N3TiW (R3m, no. 160) by r²SCAN -> magnetization M 0.0 μ_B/atom
gallium(II) selenide(001) (Pmn21, no. 31) by r²SCAN+rVV10 (remark: may be polar) -> surface formation energy 0.7 J m-2
LaLuTe3 (P21/m, no. 11) by r²SCAN+rVV10 -> magnetization M 0.0 μ_B/atom
MnMo3(103) (P4/nmm, no. 129) by r²SCAN -> surface formation energy 2.9 J m-2
BaCrMoTe4 (Pnma, no. 62) by r²SCAN -> volume 30 Å³ per atom
YScMnNiIr (Pbcm) by r²SCAN -> density ρ 7.95 g cm⁻³, energy relative to competing phases 83 meV per atom, energy of cohesion 5.17 eV per atom, Fermi-level density of states 0.60 per eV per atom
AuGaZrO4 (C2/c) by PET-MAD, harmonic, on a structure that the potential relaxed and DFT didn't -> frequency of the softest zone-centre optic mode with a machine-learning interatomic potential (negative when imaginary) 55 cm-1, highest Γ-point phonon frequency without LO-TO splitting (machine-learning potential) 761 cm-1, lowest phonon frequency at cell-doubling wavevectors from a machine-learning potential (negative if imaginary) 31 cm-1, MLIP minimum phonon frequency ω_min (negative if imaginary, otherwise 0) 0 cm-1, phonon ω_max (MLIP) 770 cm-1, MLIP-predicted mean phonon wavenumber 333 cm-1
Fe2B3 (P21/m) by r²SCAN -> bulk elastic modulus 259 GPa
GeMoO4 (P2/c, no. 13) by HSE06 -> calculated band-gap energy 1.1 eV
Mo2O5Zr (C2, no. 5) by r²SCAN -> volume 12 Å³ per atom
AsTeO4Br (P21) by r²SCAN+rVV10 -> magnetization M 0.0 μ_B/atom
FeO6RbRh2 (R-3, no. 148), double counting: fixed, kelvin: 600 by PBEsol+DMFT at 600 K with a fixed double counting -> smaller of the magnetic-ion shares of the valence and conduction band edge states in DMFT, taken as 0 when no gap exists or a wide band sets it 0.00 %
CrTcO4 (I41md) by HSE06 -> calculated direct band gap 0.72 eV
CoMnNiSi (F-43m, no. 216) by r²SCAN -> maximum on-site magnetic moment 3.55 μB, net magnetization 1.50 T, magnitude of the spin polarisation P at the Fermi energy 7 %, energy of the lowest non-ferromagnetic order relative to the ferromagnetic state 102.8 meV per magnetic atom
Ti2Co3RhIn2 (Pn-3m), double counting: fixed, bands: r2scan, kelvin: 600 by r²SCAN+DMFT at 600 K with a fixed double counting, paramagnetic -> DMFT-calculated electronic gap of the paramagnet 0.0 eV, largest PM-state long-lived site magnetic moment along one axis calculated with DMFT 0.46 μB, largest DMFT instantaneous on-site magnetic moment (z component) 1.55 μB
Te4Ti2Zn (Cm, no. 8) by r²SCAN -> shear modulus μ 22 GPa, Young's modulus 54 GPa
ilmenite-type magnesium metagermanate (R-3, no. 148) by r²SCAN -> clamped-ion permittivity ε∞ computed with the r2SCAN functional 3.38
AsCa4Ga5 (Pm, no. 6) by r²SCAN -> density ρ 4.26 g cm⁻³, energy relative to competing phases 23 meV per atom, energy of cohesion 3.31 eV per atom, Fermi-level density of states 0.13 per eV per atom
CrN4Ti3 (Pm-3m, no. 221) by r²SCAN -> shear modulus μ 195 GPa, Young's modulus 477 GPa
Cs2H6KMn (I4/mmm, no. 139) by r²SCAN -> shear modulus μ 13 GPa, Young's modulus 32 GPa
CoInSn2 (Cmmm, no. 65) by r²SCAN -> density ρ 7.92 g cm⁻³, energy of cohesion 3.36 eV per atom, Fermi-level density of states 0.385 per eV per atom
V6ZnSn (Pmm2) by r²SCAN -> volume 15 Å³ per atom
SbSe3 (C2, no. 5) by r²SCAN+rVV10 -> volume 26 Å³ per atom
AlO5ScTi (Pnnm, no. 58) by r²SCAN -> density ρ 3.17 g cm⁻³, energy of cohesion 6.75 eV per atom
LaS6SbTi (P21/m, no. 11) by r²SCAN+rVV10 -> magnetization M 0.0 μ_B/atom
BiInNb3 (P-6m2, no. 187) by r²SCAN+rVV10 -> enthalpy of formation 0.1 eV per atom
N2TiW (P4/mmm, no. 123) by r²SCAN -> magnetization M 0.0 μ_B/atom
ordered HfI1.5Br1.5 (P-62m, no. 189) by r²SCAN -> density ρ 5.28 g cm⁻³, energy relative to competing phases 3 meV per atom, energy of cohesion 3.83 eV per atom
FeIMnSe2 (P21/m, no. 11) by r²SCAN+rVV10 -> enthalpy of formation -0.6 eV per atom
B41Ba6O13 (C2, no. 5) by r²SCAN -> magnetization M 0.0 μ_B/atom
BaBiSbSe2 (Cm, no. 8) by r²SCAN -> enthalpy of formation -1.0 eV per atom
LiBa4GaSb4 (P21) by r²SCAN+rVV10 -> enthalpy of formation -1.1 eV per atom